The reaction [C3H7O]* + Ru(tmm)(CO)3 → [C3H7O]Ru(tmm)(CO)2* + CO (Ru(tmm)(CO)3 = tricarbonyl(trimethylenemethane)ruthenium) at a full inhibitor layer of isopropanol (bound by iPrOH → C3H7O* + ½ H2; 5.0 per nm²) on pristine (100) surface of TiN (A = 1.78 nm² per cell) was studied in rev-vdW-DF2//r2SCAN+rVV10 (remark: not checked against measurements; from a constrained structure, not a true saddle; its electronic state is in doubt), where its E_TS − E_IS, with the adsorbed state as initial state (IS) equals 6.22 eV.
The reaction N-H* + Ru(dmbd)(CO)3 → N-Ru(CO)3(dmbd·H)* (Ru(dmbd)(CO)3 = tricarbonyl(2,3-dimethylbutadiene)ruthenium) on amorphous Si3N4 surface with 4.3 F atoms and 4.3 NH groups per nm² (A = 1.16 nm² per cell) was studied in optB88-vdW//r2SCAN+rVV10 (remark: r2SCAN+rVV10 missed its lab check on barriers; its edge-sharing tetrahedra may be unusually reactive; one patch of a glass that a learned potential made; the slab has a lower form), where its E_TS − E_IS, with the adsorbed state as initial state (IS) equals 1.92 eV and its E_TS − E(separated reactants) equals 0.96 eV.
The reaction O-H* + Ge2H6 → O-GeH3* + GeH4 on amorphous HfO2 with 6.7 OH per 100 Å² of surface (A = 1.19 nm² per cell) was studied in r2SCAN+rVV10 (remark: this method missed its lab check on barriers; a higher saddle may lie on the way; an approximate top, which may be no true saddle; one patch of a glass that a learned potential made), where its E_TS − E_IS, with the adsorbed state as initial state (IS) equals 1.06 eV and its E_TS − E(separated reactants) equals 0.43 eV.
Within ωB97M-V//r2SCAN+rVV10, the reaction CCTBA → Co2(CO)5(C6H10)* + CO (CCTBA = dicobalt hexacarbonyl tert-butylacetylene) on methylated a-SiO2 slab modeling SiOCH, bearing 2.8 Si-CH3 groups and 1.4 OH groups per nm² (A = 1.45 nm² per cell) (remark: r2SCAN+rVV10 missed its lab check on barriers; from a constrained structure, not a true saddle; its electronic state is in doubt; one patch of a glass that a learned potential made; the slab may have a lower form) is found to have an E_TS − E_IS, with the adsorbed state as initial state (IS) of 1.26 eV and an E_TS − E(separated reactants) of 0.44 eV.
Within HSE06-D3(BJ)//r2SCAN+rVV10, the reaction MoO2(acac)2 → MoO2(acac)* + acac* (opening one of the surface's Si-Si bonds; MoO2(acac)2 = bis(acetylacetonato)dioxomolybdenum) on Si(100) (2×1) reconstructed surface with every dimer atom capped by one H (A = 2.36 nm² per cell) (remark: r2SCAN+rVV10 missed its lab check on barriers; a higher saddle may lie on the way; an unconfirmed saddle) is found to have an E_TS − E_IS, with the adsorbed state as initial state (IS) of 1.71 eV and an E_TS − E(separated reactants) of 0.68 eV.